DFT results

With r²SCAN, we obtain for MoMnP2 (P63/mmc) a density of 6.33 g/cm³, an energy above competing phases of 2 meV/atom, a cohesive energy of 4.54 eV/atom and a states at Fermi level of 0.44 per eV per atom.
With HSE06, we obtain for Ba2Bi2Te2S3 (P-4m2) a computed band gap of 0.78 eV.
With PBEsol, we obtain for CoV4Te4 (I4/m) (remark: the magnetic order is undecided) a net magnetic moment of 0.07 μB per atom.
Calculations on Sc2B3C7 (Pm) with PBE yield a density of 3.08 g/cm³, an energy above competing phases of 113 meV/atom, a cohesive energy of 7.08 eV/atom and a states at Fermi level of 0.19 per eV per atom.
With r²SCAN, we obtain for CaCu4Sn (F-43m) a density of 7.39 g/cm³, an energy above competing phases of 46 meV/atom, a cohesive energy of 3.69 eV/atom and a states at Fermi level of 0.03 per eV per atom.
Calculations on BaBePH (P3m1) with PBE yield a net magnetic moment of 0.00 μB per atom.
Calculations on Na2NiBr4 (Cmmm) with r2SCAN+rVV10 yield a volume of 26.6 Å³ per atom.
Calculations on ZnHfN2 (P3m1) with r2SCAN+rVV10 yield a computed band gap of 2.62 eV.